First-principles data

DFT-r2SCAN gives ordered CoSb1.5As0.5 in P-1, no. 2 a shear modulus of 80 GPa and a modulus of elasticity of 194 GPa.
r2SCAN+rVV10 gives YCuTe2 in P3m1 a calculated smallest valence-to-conduction band separation at the same k-point of 1.62 eV.
DFT-HSE06 gives TcSr4O6 in R-3c, no. 167 a calculated energy gap of 3.14 eV.
DFT-r2SCAN gives Pd15MnS16(20-1) surface in C2/m, no. 12 a WF of 5.21 eV.
r2SCAN+rVV10 gives PaO4B in P-1, no. 2 a total magnetic moment per atom of 0.00 μ_B/atom.
DFT-r2SCAN predicts that AlNb2SiAs2(001) surface in P-4m2, no. 115 has a WF of 5.04 eV.
DFT-r2SCAN gives AlBeCuSiPN5 in C2221, no. 20 a cell volume per atom of 9.2 Å^3/atom.
a search for surface states (r2SCAN) predicts that ordered Mg0.5Zn0.5BeTe2 in P2/m, no. 10 (remark: may differ on a face or cut of like energy) has a calculated extent of unoccupied surface states into the band gap of 0.02 eV, a calculated extension of filled surface states into the gap from the valence band edge of 0.25 eV and a calculated portion of the bandgap spanned by surface states of 0.27 eV.
DFT-r2SCAN gives a carbon interstitial defect in SnGa2Ni3 in P-6m2, no. 187 a binding energy for single-C insertion of -2.93 eV, a relaxation volume Ω_rel of an interstitial carbon atom of 15.9 Å^3 and a change in total cell magnetisation on addition of one carbon atom of 0.00 μB.
DFT-r2SCAN gives Hg8P2Se7 in P2221, no. 17 a total magnetic moment per atom of 0.00 μ_B/atom.
r2SCAN+rVV10 gives HgAu2K6O2 in Fd-3m, no. 227 a mass density of 4.75 g/cm^3, a signed distance to the hull of all other phases (positive above) of 54 meV/atom, a cohesion energy of 2.52 eV/atom and a total density of states (TDOS) at EF of 0.02 per eV per atom.
r2SCAN+U ΔSCF, scaled to measurement predicts that Al3YSe6 in P-31c, no. 163 has an E_abs(Ce³⁺, lowest 4f→5d) of 2.86 eV and an emission energy Eem of the 5d → 4f transition of Ce³⁺ of 2.73 eV.
HSEsol gives Pt4CuCs7Br8Cl16 in Cmm2, no. 35 a total magnetic moment per atom of 0.00 μ_B/atom.
HSE06+D3 gives W4N71H in P1, no. 1 (remark: the magnetic order is undecided) a maximum local moment m_max of 0.39 μB, a magnetisation μ0M of 0.02 T and an energetic preference for ferromagnetism over the lowest-lying alternative ordering of 0.0 meV per magnetic atom.
r2SCAN with the RPA's correction gives a neutral O vacancy in Ba2PbZrO6 in R-3 an O vacancy formation energy with RPA correction of 3.62 eV.
DFT-r2SCAN gives Au5Ir3Te6 in Cmcm a compression modulus of 96 GPa.